* selenium (Se) (space group C222_1, orthorhombic), uniaxially strained by -3% along [010]: HSE12 conduction-band effective mass 0.75 m₀
* ordered NiS0.5Se0.5 (space group P-4m2, tetragonal): SevenNet-0 (machine-learned potential) heat of formation -0.39 eV per atom
* MoZn (space group I4/mmm), +2% biaxial strain in the (100) plane, other dimensions held: DFT (r2SCAN) mean NN distance 2.670 Å, shortest center-to-vertex distance in the Zn coordination polyhedron 2.679 Å, longest Zn–X distance (X = first-shell neighbor) 3.189 Å
* IrMn2Cr (space group Fm-3m, cubic): DFT-PBEsol (remark: doubtful) theoretical energy gap 0.00 eV
* CuTiZr (space group Cmmm, orthorhombic): PET-OMat-S (machine-learned potential) bulk modulus B 107 GPa
* Ga2In4PtLa (space group P4/mmm, tetragonal): SevenNet-0 (machine-learned potential) (remark: without LO-TO splitting) highest optical phonon frequency at Γ 241 cm-1
* In5As3S3 (space group Pmm2, orthorhombic), under biaxial strain of +3.6% in the (010) plane: PBE0 theoretical E_g^dir 1.537 eV
* MnGa2Al6 (space group P-62m): DFT (LDA) (remark: doubtful: it includes the strain energy of another functional's geometry) heat of formation -0.09 eV per atom
* C9H5N (space group P-1, triclinic), (010)-plane biaxial strain: +3%, cell clamped out of plane: HSE06+D3(BJ) conduction-band effective mass 2.22 m₀
* VNbHf2N4 (space group P-1, triclinic), ordering with P-1 symmetry, 60% of pairs unlike: DFT-PBEsol V/N 10.6 Å³ per atom
* Ag5FCl4 (space group I4/mmm, tetragonal), under biaxial strain of -1.2% in the (001) plane: DFT-PBEsol V/N 20.1 Å³ per atom
* LiO2I (space group Cmcm, orthorhombic): r2SCAN+D3(BJ) V/N 15.8 Å³ per atom